Calculated properties

- ordered Sn0.2Si0.8C (space group I-4m2), under 15 GPa pressure: DFT (PBEsol) lowest zone-center optical phonon frequency (negative if imaginary) 137.2 cm^-1
- zinc-blende Si0.5Ge0.5: DFT (PBEsol) heat of formation 0.03 eV/atom
- As1 V9 W4 (space group P63/mmc): DFT (PBE) net magnetization 0.00 Bohr magnetons per atom
- Mg4YNbO8 (space group I-4): DFT (PBE) electron band mass 0.56 m_0
- Pb1 Se1, two-dimensional structure: HSE06+D3(BJ) (remark: doubtful) ionization energy 6.92 eV
- AlN (space group F-43m), at 3 GPa: DFT (PBE) ε_∞ (isotropic average) 4.588, direction-averaged n(0) 2.142, birefringence Δn (n_e − n_o) 0.000; vs measured: AlN (P63mc) at ambient pressure: refractive index = 2.15 (infrared); AlN (zinc blende, F-43m) at ambient pressure: electronic permittivity = 4.2
- hexagonal-diamond Ge (space group P63/mmc), -1.5% strain applied along the [11-20] axis: GFN1-xTB (tight binding) lowest zone-center optical phonon frequency (negative if imaginary) 48.22 cm^-1
- Zn6MoWN8 (space group Pm), +1.5% biaxial strain in the (010) plane: DFT (PBEsol) atomic volume 12.2 Å^3/atom
- Hf1 O6 Pb2 Ru1 (space group Fm-3m): DFT (PBE) heat of formation -1.78 eV/atom
- Mo2 N3 V1 (space group Cmc21): MACE-MPA-0 (machine-learned potential) (remark: without LO-TO splitting) ω_max(Γ) 577 cm^-1
- Ge1 Ni1 Pt1 Si1 (space group P21/m): DFT (PBEsol) ⟨d_NN⟩ (Ni site, 10-fold coordination) 2.596 angstrom
- ordered Hg0.4Zn0.6Se0.2Te0.8 (space group Imm2), -3% (001) biaxial strain: Stillinger-Weber (force field) strain energy 9.537 meV/atom, direction-averaged in-plane stress σ_ip (positive for tension) -1.774 GPa
- O6 Os1 Sr2 Zr1 (space group P4/mmm): rSCAN calculated band gap E_g 0.00 eV
- Al1 As2 B1 (space group I212121), -2% strain applied along the [001] axis: r2SCAN meta-GGA electron band mass 0.35 m_0
- MgCuP (space group Pnma), +3% shear strain between [100] and [001]: r2SCAN meta-GGA strain energy 2.494 meV/atom, τ_shear 1.815 GPa
- Nb1 O6 Pb2 Zr1 (space group P4/mmm): DFT (PBEsol) mass density 8.420 g cm⁻³, ⟨d_NN⟩ 2.198 angstrom, unit cell dimension a 4.090 angstrom, lattice parameter c 8.188 angstrom, ⟨d_NN⟩ (Nb site, 6-fold coordination) 2.028 angstrom
- 2H-SiC, B4-type starting model: DFT-LDA heat of formation -0.25 eV/atom; vs measured: SiC (phase not stated): formation enthalpy = -65.3 kJ/mol (298 K, marked uncertain)
- Al1 B2 N3 (space group Amm2), under 1 GPa pressure: PBE+D3(BJ) atomic volume 10.5 Å^3/atom
- Ag1 Al1 F5 K1 (space group Pmmm), under +3.38% shear between [001] and [100]: r2SCANh calculated smallest direct gap 4.892 eV
- LiBaScTeO6 (space group F-43m): r2SCAN meta-GGA hole effective mass (harmonic mean over directions) 0.981 m_0
- Nb1 O6 Sr2 Zr1 (space group P4/mmm): SevenNet-l3i5 (machine-learned potential) heat of formation -2.95 eV/atom
- Ga2 In1 O6 Sc1 (space group R3): LDA (VWN) calculated band gap E_g 2.76 eV
- Ge1 Pd1 Pt3 Si3 (space group Pm): SCAN atomic volume 15.0 Å^3/atom
- paraelectric LiNbO3 (space group R-3c): DFT (PBEsol) hole effective mass (harmonic mean over directions) 1.797 m_0
- S2 Sn1 (space group Fd-3m): DFT-LDA (remark: doubtful: it includes the strain energy of another functional's geometry) heat of formation -0.52 eV/atom; vs measured: S2 Sn1 (berndtite, P-3m1): formation enthalpy = -40 kcal/mol
- Hf2 Ir1 Si4 Ti1 (space group Pm), -1.5% strain applied along the [010] axis: r2SCAN meta-GGA unit cell dimension a 5.033 angstrom, unit-cell parameter b 3.726 angstrom, lattice parameter c 6.635 angstrom, mass density 9.473 g cm⁻³, ⟨d_NN⟩ 2.495 angstrom, minimum first-shell coordination distance d_min of Ti 2.595 angstrom
- Al6 O12 Te1 (space group R-3): PET-OMat-S+D3(BJ) (machine-learned potential) atomic volume 9.2 Å^3/atom
- ordered Hf0.5Ti0.5GeO4 (space group C2/m), cell parameters taken from HfZr2TiO8: DFT (PBEsol) (remark: without LO-TO splitting) ω_max(Γ) 654 cm^-1
- Ge2 Pd6 Si1 (space group P-62c): r2SCAN meta-GGA (remark: doubtful: it includes the strain energy of another functional's geometry) energy relative to the P-62m ordering with 50% unlike pairs 32.08 meV/atom
- WC-type TaC: PBE+SOC density of electronic states g(E) within roughly 0.2 eV on either side of the Fermi level 0.765 states/eV per atom, average electron speed at the Fermi level 3.821 10⁵ m/s
- S1 Se1 Ti1, two-dimensional structure, cell parameters taken from MoSSe: DFT (PBEsol) density of electronic states g(E) within roughly 0.2 eV on either side of the Fermi level 0.437 states/eV per atom
- Ca1 O2 Zn1 (space group P-4m2), -1.5% (001) biaxial strain: DFT (PBEsol) strain energy 1.941 meV/atom, direction-averaged in-plane stress σ_ip (positive for tension) -1.294 GPa